With r2SCAN, we obtain for monoclinic HfSrSi2O7 (space group P21/c) a volume of 13.2 Å³/atom. Calculations on orthorhombic HfY2Se5 (space group Pnma) with r2SCAN yield a volume of 23.3 Å³/atom.